DFT results

Q: What does OFR2 give for ordered TiRh2Si0.5Ge0.5 in Cmmm?
A: The average DOS within approximately ±0.4 eV of the Fermi level is 0.479 states/eV per atom.

Task: estimate the MVS result for Cu3FeSi6N6 in P-31m.
Answer: average DOS within approximately ±0.4 eV of the Fermi level 0.704 states/eV per atom

Q: What does PBEsol give for Ir in Cmcm?
A: The average DOS within approximately ±0.4 eV of the Fermi level is 1.181 states/eV per atom and the highest phonon frequency at q = 0 for the cell used in the calculation is 203.0 cm^-1.

Q: What does PBEsol give for Ta2AlCo5 in C222?
A: The average DOS within approximately ±0.4 eV of the Fermi level is 1.022 states/eV per atom, the spin polarization near the Fermi level is -25.79 %, the polycrystalline shear modulus in the Voigt-Reuss-Hill approximation is 64.98 GPa, the E_VRH is 178.1 GPa, the highest phonon frequency at q = 0 for the cell used in the calculation is 388.2 cm^-1 and the largest single-site spin moment (m_max) is 0.793 μB.

Q: What does optB88-vdW give for Ca2La2Ru in P4/mmm?
A: The average DOS within approximately ±0.4 eV of the Fermi level is 0.939 states/eV per atom.

Q: What does HSE06 give for In2CdTi2Zr in I4/mmm?
A: The average DOS within approximately ±0.4 eV of the Fermi level is 0.633 states/eV per atom.

Task: estimate the r2SCAN+SOC result for VCuPd2 in P4/mmm.
Answer: average DOS within approximately ±0.4 eV of the Fermi level 0.824 states/eV per atom

Q: What does PBEsol give for PdTiSi in P-6m2 (with the lattice vectors of ScPdSi)?
A: The average DOS within approximately ±0.4 eV of the Fermi level is 0.692 states/eV per atom.

Q: What does rVV10 give for NbHfZr2Se8 in C2/m?
A: The average DOS within approximately ±0.4 eV of the Fermi level is 0.372 states/eV per atom.

Task: estimate the PBEsol+SOC result for IrNiCu4 in P4/mmm.
Answer: average DOS within approximately ±0.4 eV of the Fermi level 0.814 states/eV per atom

Q: What does sX-LDA give for Mo6AlGe in Pm-3?
A: The average DOS within approximately ±0.4 eV of the Fermi level is 0.446 states/eV per atom.

Task: estimate the GFN1-xTB (tight binding) result for NbWMoS6 in Cm.
Answer: average DOS within approximately ±0.4 eV of the Fermi level 0.583 states/eV per atom

Task: estimate the r2SCAN-L result for AlZr4 in I4/m.
Answer: average DOS within approximately ±0.4 eV of the Fermi level 1.156 states/eV per atom

Task: estimate the r2SCAN+SOC result for In3S2 in C2/m.
Answer: average DOS within approximately ±0.4 eV of the Fermi level 0.171 states/eV per atom

Task: estimate the optB88-vdW result for Al2Fe2Re3Cr in Fmmm.
Answer: average DOS within approximately ±0.4 eV of the Fermi level 0.930 states/eV per atom

Task: estimate the HSE06 result for Al4Cu2NiCoPt2 in Cm.
Answer: average DOS within approximately ±0.4 eV of the Fermi level 0.399 states/eV per atom and PtNiCuAl2–PtCoCuAl2 mixing energy (P3m1 endmembers as reference) -0.924 meV per atom

Task: estimate the MS-B86bl result for VTaHfC2 in C2.
Answer: average DOS within approximately ±0.4 eV of the Fermi level 0.350 states/eV per atom and HfV2C2–HfTa2C2 mixing energy (Immm endmembers as reference) 34.10 meV per atom

Q: What does r2SCAN+D3(BJ) give for ordered Hf0.25Ti0.75S0.75Se1.25 in Pm?
A: The average DOS within approximately ±0.4 eV of the Fermi level is 0.218 states/eV per atom.

Q: What does r2SCAN give for CuS in P63mc (-1.2% biaxial strain in the (0001) plane)?
A: The average DOS within approximately ±0.4 eV of the Fermi level is 0.751 states/eV per atom, the strain-induced change in total energy is 2.074 meV per atom and the avg. in-plane stress (+ = tension) is -1.509 GPa.

Task: estimate the BEEF-vdW result for Sn8CoFe3 in P422 (remark: not the ground state).
Answer: average DOS within approximately ±0.4 eV of the Fermi level 0.715 states/eV per atom, spin polarization near the Fermi level -33.74 %, largest single-site spin moment (m_max) 2.022 μB and FeSn2–CoSn2 mixing energy (I4/mcm endmembers as reference) 14.37 meV per atom

Q: What does HSE06 give for Sb2GaP3 in R3?
A: The average DOS within approximately ±0.4 eV of the Fermi level is 0.279 states/eV per atom.

Q: What does r2SCAN give for GaHf2O in Cm?
A: The average DOS within approximately ±0.4 eV of the Fermi level is 0.605 states/eV per atom.

Task: estimate the HSE06 result for WC-type MoN.
Answer: average DOS within approximately ±0.4 eV of the Fermi level 0.443 states/eV per atom

Task: estimate the r2SCAN result for Li3MgLa2Pd4 in C222.
Answer: average DOS within approximately ±0.4 eV of the Fermi level 0.401 states/eV per atom and highest phonon frequency at q = 0 for the cell used in the calculation 401.9 cm^-1

Task: estimate the PBEsol result for VTa2CN2 in Ama2.
Answer: average DOS within approximately ±0.4 eV of the Fermi level 0.301 states/eV per atom, polycrystalline shear modulus in the Voigt-Reuss-Hill approximation 161.2 GPa, E_VRH 409.7 GPa, Poisson's ratio ν_H in the Hill approximation 0.271, longitudinal sound velocity v_l (polycrystalline) 6.632 km/s and polycrystalline transverse sound velocity 3.717 km/s

Task: estimate the PBEsol result for Bi2Sc6SbS3 in C2/m (-1.6% uniaxial strain parallel to [010]).
Answer: average DOS within approximately ±0.4 eV of the Fermi level 0.551 states/eV per atom, strain-induced change in total energy 1.685 meV per atom and longitudinal stress in uniaxial tension (+) or compression (−) -1.445 GPa

Task: estimate the HISS+SOC result for ordered Ba0.25Sr0.75Al2 in P3m1.
Answer: average DOS within approximately ±0.4 eV of the Fermi level 0.395 states/eV per atom

Q: What does r2SCAN+SOC give for CaMg2Y3Te3Se3 in Cm?
A: The average DOS within approximately ±0.4 eV of the Fermi level is 0.423 states/eV per atom.

Q: What does WC give for C3Si11 in R3m?
A: The average DOS within approximately ±0.4 eV of the Fermi level is 0.143 states/eV per atom.

Task: estimate the optB88-vdW result for MnAuRhTa in I-4m2 (with the lattice vectors of TaRhNiMn).
Answer: average DOS within approximately ±0.4 eV of the Fermi level 0.672 states/eV per atom and largest single-site spin moment (m_max) 2.328 μB

Task: estimate the LDA result for CoW2Mo in Ama2.
Answer: average DOS within approximately ±0.4 eV of the Fermi level 1.226 states/eV per atom, spin polarization near the Fermi level -5.05 % and largest single-site spin moment (m_max) 0.412 μB

Q: What does r2SCAN+SOC give for AuTa4 in I4/m?
A: The average DOS within approximately ±0.4 eV of the Fermi level is 0.828 states/eV per atom.